Simulation summary

* ErPtSb in F-43m: DFT (r2SCAN) net spin moment 0.99 μ_B/atom
* CuAg2C3N3S3 in Cm: DFT-PBEsol compression modulus 39 GPa